interstitial Re in amorphous Ta4N5, starting positions at the largest voids, after relaxation, mean over sites
functional: r2SCAN meta-GGA
remark: a learned potential made the glass
Bader charge of Re (at rest): 0.26 e
Bader volume of Re (at rest): 16.9 Å³
magnetic moment of Re (at rest): 0.0 μB
distance from Re to its nearest atom (at rest): 2.04 Å

B at the coincidence-site-lattice interface Ru(0001)/β-Si3N4(0001), solute coverage 1 atom per 1.58 nm², 25:3 coincidence cell, 30° rotation, Si3N4 strained 2.6% and 2.6%
functional: RPBE
remark: not checked against measurements; an idealized interface, with no sites tried inside the Si3N4
segregation energy from an interstitial site in bulk Ru (negative if bound) (most stable site): -1.67 eV

MoP in P-6m2, hexagonal, freestanding 0.8 nm thick membrane with (0001) surface orientation, made, 5 atomic layers thick, Mo-terminated top and bottom, top side covered with 5.5 ordered O adatoms per nm², current in the [1-100] direction at 300 K
functional: RPBE on rescaled r2SCAN geometries
remark: not checked against measurements
ballistic conductance per width: 6.59 G₀/nm
ballistic conductance per cross-sectional area: 0.638 ×10¹⁵ S/m²
ratio to the bulk's ballistic conductance per area: 1.07
ratio to the bulk's conductivity (at the same constant relaxation time): 0.479

amorphous Ga-Zn oxide (Ga:Zn = 2:1), O atom (bonded to 2 Ga and 1 Zn; 2.76 Å from the defect) (the higher in shift of 2 such) at an O vacancy (charge 0; the missing O was bonded to 2 Ga and 2 Zn; nearest metals Ga at 1.4 Å, Ga at 1.6 Å, Zn at 2.1 Å, Zn at 2.6 Å and Ga at 3.4 Å)
functional: r2SCAN meta-GGA
remark: not checked against measurements; a learned potential made the glass; with the core hole its sign may differ
initial-state O 1s binding-energy shift (relative to its element's mean in the defect-free film): -0.13 eV
initial-state O 1s binding-energy shift (relative to the same atom without the defect): -0.21 eV

substitutional Al on the Ti site in amorphous Ti47N33O20, averaged over the different sites
functional: r2SCAN meta-GGA
remark: a learned potential made the glass
Bader charge of Al: 2.49 e
Bader volume of Al: 3.7 Å³
magnetic moment of Al: 0.0 μB
distance from Al to its nearest atom: 1.89 Å

bare Rh(111), surface Rh atom (bonded to H and 9 Rh, and to Si of the adsorbate; 0.1 Å above the adsorbate-free surface's top heavy atom) beside reacted SiH2I2 (split into SiH (on Rh), H (on Rh) and 2 × I (on Rh)), coverage 1.01 per nm²
functional: PBEsol ΔSCF on r2SCAN+rVV10 geometries
remark: its lab check passed, but had no case like this; other products may be lower
core-level Rh 3d5/2 binding energy (from the Fermi level, calibrated to one measured line): 307.01 eV
core-level Rh 3d5/2 binding-energy shift (relative to the substrate's own line): -0.21 eV

zinc-blende SiGe in F-43m, B on Si's site next to a vacancy of Si, an ordered alloy, charge -1, spin 1, about Cs symmetry, nucleus: Si with 4 Ge at 2.40 to 2.41 Å, 9.67 Å from the atom with the most spin, mean of 2 alike
functional: HSE06 hybrid DFT
remark: the isotropic part lacks core polarization
isotropic ²⁹Si hyperfine coupling a: -5.43 MHz
axial ²⁹Si hyperfine coupling b (A∥ = a + 2b): -1.16 MHz

anatase TiO2(001) bearing 4.7 terminal OH groups per nm², after uptake of 4.7 HCl per nm², 1.28 nm^2 surface supercell
functional: HSE06//r2SCAN+rVV10
shift of the vacuum level from the unmodified surface (against the potential deep in the slab): 0.54 eV

the reaction Ta(CH3O)2(NH)* + H* → Ta(CH3O)(NH)* + CH3OH* on N-terminated ε-TaN(10-11)
functional: harmonic transition-state theory on optB88-vdW//rev-vdW-DF2
remark: the same calculation in rev-vdW-DF2 missed its lab check on barriers; the saddle is only one stage's, and another may be higher; DFT didn't follow the whole path
log10 of the forward rate constant in s⁻¹ (200 °C, per site at unit coverages): -18.9
log10 of the forward rate constant in s⁻¹ (300 °C, per site at unit coverages): -13.1
log10 of the forward rate constant in s⁻¹ (400 °C, per site at unit coverages): -9.1
log10 of the backward rate constant in s⁻¹ (300 °C, per site at unit coverages): 4.1

amorphous carbon hydrogenated to 36 at.% H (model composition C96H54), reaction C=C + HF → C(F)-CH of one molecule with one C=C bond, at one 1.34 Å bond picked for a low transition state, with the attacked C bonded to 3 C, and the double bond's other C to 1 H and 2 C at angles of 116° and 128° to the bond
functional: r2SCAN+rVV10
remark: this method missed its lab check on reaction energies; the glass is a bond-switching model
free energy of reaction (each gas at 1 bar, 25 °C): -0.28 eV
free energy of reaction (each gas at 1 bar, 400 °C): 0.33 eV
free energy of reaction (each gas at 1 bar, 900 °C): 1.14 eV

a-Ta2O5 (4.7 OH/nm²), reaction [C4H9S]* + Ru(tmm)(CO)3 → [C4H9S]Ru(tmm)(CO)2* + CO (Ru(tmm)(CO)3 = tricarbonyl(trimethylenemethane)ruthenium) at a full inhibitor layer of butanethiol (bound by BuSH + OH* → C4H9S* + H2O; 3.1 per nm²), 1.27 nm² supercell, gas pressure 10 Pa
functional: transition-state theory on HSE06-D3(BJ)//r2SCAN+rVV10
remark: not checked against measurements; an unconfirmed saddle; one patch of a glass that a learned potential made; the slab has a lower form; with estimated vibrations
log10 of the rate constant of the reaction from the adsorbed state in s⁻¹ (250 °C): -5.8

amorphous mixed oxide of indium, gallium and zinc in the atomic proportions 1:3:2, O atom (neighbours Ga at 1.82 Å (which has 3 O), Ga at 1.87 Å (4 O), Ga at 1.98 Å (4 O); 2.84 Å from the defect) at an O vacancy holding one H (charge +1; as H on metal; the missing O was bonded to 2 Ga and 1 Zn; nearest metals Ga at 2.0 Å, Ga at 2.0 Å, Zn at 2.9 Å, Ga at 3.2 Å and Ga at 3.3 Å)
functional: r2SCAN ΔSCF
remark: not checked against measurements; a learned potential made the glass; without the cell's charged background, about 0.2 eV higher per unit of positive charge
core-level O 1s binding-energy shift (relative to its element's mean in the defect-free film): 0.66 eV

GaAl7N8 in Cm, La on Al's site, an ordered alloy, on the 2a site with 4 N neighbours at a mean 1.90 Å
functional: r2SCAN with HSE06 band edges + a polaron self-interaction correction
remark: less sure for a partly filled d or f shell; the host's gap may be too narrow
transition level above valence band (+1/0): 0.90 eV
transition level below conduction band (+1/0): 4.33 eV

zinc-blende GaAs in F-43m, cubic, substitutional Si impurity at the As site (SiAs), atoms exchanged with reservoirs of the pure elements
functional: rev-vdW-DF2 with HSE06 band edges
remark: not checked against measurements
formation energy with Fermi level in mid gap: 0.99 eV
most stable charge with Fermi level in mid gap: -1 e

near-interfacial H_i defect in an a-Al2O3/a-InGaZnO4 stack, d = 4.5 Å from interface 1 into a-InGaZnO4, bonding: 1 O (q = +1), 1 Ga (q = -1), E_F = VBM of a-InGaZnO4, reference: molecular H2
functional: HISS
remark: one site in one model; its depth differs with its charge; not checked against measurements
formation energy (charge +1): -3.89 eV

gaseous C2HF3, name: trifluoroethylene
functional: binary-encounter-Bethe (BEB) theory on Hartree-Fock orbitals with an ωB97M-V threshold
peak total electron-impact ionization cross section: 6.21 Å²